Simulation summary

We ran r2SCAN with HSE06 band edges on lanthanum on the gallium site (La_{Ga}) in ZnInGaO4 (IGZO) in R3m, no. 160 and found that its maximum stable charge state is 1 e and its lowest value of q among the stable charge states is 0.00 e. When an interstitial manganese atom (Mn_{i}) in GeSi3 in P-4m2, no. 115 (an ordered alloy) is calculated with DFT-HSE06 (remark: a lower state may be missing; a further charge may be stable; this method missed its lab check), the maximum stable charge state is 2 e and the lowest value of q among the stable charge states is 0.00 e. We ran DD-RSH-CAM on phosphorus on the silicon site (P_{Si}) in beta-trisilicon tetranitride (remark: this method missed its lab check) and found that its maximum stable charge state is 1 e and its lowest value of q among the stable charge states is -3 e. We ran r2SCAN with HSE06 band edges on niobium on the indium site (Nb_{In}) in bixbyite indium sesquioxide in Ia-3, no. 206 (on the 24d site with 6 O neighbours at a mean 2.19 Å) (remark: a further charge may be stable) and found that its maximum stable charge state is 2 e and its lowest value of q among the stable charge states is 0.00 e. When chlorine on the oxygen site (Cl_{O}) in α-gallia in R-3c, no. 167 is calculated with DD-RSH-CAM (remark: this method missed its lab check), the maximum stable charge state is 1 e and the lowest value of q among the stable charge states is 0.00 e. We ran r2SCAN with HSE06 band edges on interstitial Ru in HfO2 in Pca21 (remark: a lower state may be missing; the carriers may be the host's own; a charge may not be stable; a further charge may be stable) and found that its maximum stable charge state is 5 e. When an interstitial sodium atom (Na_{i}) in h-boron nitride is calculated with DD-RSH-CAM (remark: a lower state may be missing; a further charge may be stable; this method missed its lab check), the maximum stable charge state is 1 e and the lowest value of q among the stable charge states is 0.00 e. When sodium on the carbon site (Na_{C}) in 4H-carborundum (on the 2b site with 4 Si neighbours at a mean 1.88 Å) is calculated with DFT-HSE06 (remark: a further charge may be stable), the maximum stable charge state is 3 e and the lowest value of q among the stable charge states is -1 e. When Ir on Ti's site in anatase TiO2 in I41/amd is calculated with DFT-HSE06, the maximum stable charge state is 4 e and the lowest value of q among the stable charge states is -1 e. We ran DFT-HSE06 on carbon on the bismuth site (C_{Bi}) in tellurobismuthite (dibismuth tritelluride) (remark: a charge may not be stable; this method missed its lab check) and found that its maximum stable charge state is 3 e. When an interstitial carbon atom (C_{i}) in anosovite-type tritantalum pentanitride is calculated with DFT-HSE06 (remark: a lower state may be missing; this method missed its lab check), the maximum stable charge state is 4 e and the lowest value of q among the stable charge states is -2 e. When an interstitial tungsten atom (W_{i}) in GaSb (gallium(III) antimonide) is calculated with r2SCAN+rVV10 with HSE06 band edges (remark: a lower state may be missing; a charge may not be stable; a further charge may be stable), the maximum stable charge state is 2 e.